Q: What does LDA on r²SCAN+rVV10 geometries give for an unsupported 6-cation-layer HfO2 (-111) slab cleaved from the monoclinic P21/c phase (bare, doped with 2 Sm for Hf and 1 O vacancy per 44 Å² cell, dopants in the outermost cation layer) (remark: not checked against measurements)?
A: The solution energy (taking up bixbyite Sm2O3 and giving off monoclinic HfO2) is -0.560 eV per Sm and the E_vac offset change vs. undoped film (dopant-side face − far face) is -1.27 eV.